Calculated properties

LaCaN4 [C2] by DFT-r2SCAN -> net magnetic moment μ 0.00 μ_B/atom
Cd8Si8Sb15O [C2] by HSEsol -> formation energy -0.02 eV per atom